compound, symmetry, case, theory, remark, result
Ta₇Ni, #139, 4.5 GPa, optB88-vdW, -, density of states within about 0.2 eV of the Fermi level 0.733 states/eV per atom
Sc₅SbTe₄, #71, -, HSE06, -, density of states within about 0.2 eV of the Fermi level 0.526 states/eV per atom
CuCo, Pmma, -, GGA-PBEsol, -, density of states within about 0.2 eV of the Fermi level 0.959 states/eV per atom; mean Fermi velocity 2.632 10⁵ m/s; spin polarisation near the Fermi level -64.53 %; shear modulus (Hill average) 67.82 GPa; Young's modulus (Hill average) 182.4 GPa; largest spin moment on one atom 1.636 μB
Ti₃Te₄, #12, 3 GPa, GAM, -, density of states within about 0.2 eV of the Fermi level 0.795 states/eV per atom
MnFe₂Al, #216, -, LDA, "not the ground state; doubtful: the run may have ended in a false, metastable or unconverged electronic or spin state", density of states within about 0.2 eV of the Fermi level 0.734 states/eV per atom; largest spin moment on one atom 1.958 μB
MgLa₂CrO₆, #148, "+1.6% equibiaxial strain in (0001), other strain components zero", r²SCAN, -, "density of states within about 0.2 eV of the Fermi level 0.520 states/eV per atom; spin polarisation near the Fermi level 100 %; largest spin moment on one atom 2.068 μB; energy relative to the unstrained cell 7.153 meV/atom; mean in-plane stress, positive in tension 6.201 GPa"
Mn₄Pd₅, #139, fixed Mn₄Co₅ cell, GGA-PBEsol, -, density of states within about 0.2 eV of the Fermi level 1.148 states/eV per atom
Ca₂MgPd₄Al₃, #115, -, GGA-PBEsol, -, density of states within about 0.2 eV of the Fermi level 0.461 states/eV per atom